Simulation summary

Crystal & Space group & System & Functional & Remark & Nominal tensile strain at the stress maximum [%] \\
\hline
tetragonal elemental tin & No. 141 & β-Sn structure, uniaxial tension along [001], other stress components relaxed & RPBE & not checked against measurements; in r2SCAN an instability sets in before the peak & 15 \\